Computed values

Compound & Symmetry & System & Theory & Remark & Defect formation energy [eV] \\
\hline
beta-Si3N4 & P63/m & neutral Li interstitial, 28-atom cell, Si-rich & optB88-vdW & doubtful: it includes the strain energy of another functional's geometry & 2.31 \\